Computed values

compound	system	functional	remark	harmonic frequency ω [cm^-1]	vibrational wavenumber in the harmonic approximation with hydrogen exchanged for deuterium [cm^-1]
α-cristobalite SiO2(101) with 4.9 single silanols per nm²	band of the O-H stretch of hydrogen-bonded OH bonded to Si (the higher in wavenumber of 2 such; one mode per cell) at the reacting site after the step Ge-O-H* + Hf(NMe2)4 → Ge-O-Hf(NMe2)3* + HNMe2 (earlier: GeCl4 binds at O-H and loses Cl as HCl, then H2O replaces the grafted group's Cl with OH, releasing HCl (three times)), 1.6 nm² cell	r2SCAN+rVV10	such values missed their lab check in r2SCAN+rVV10; the product may have lower forms	3497	2547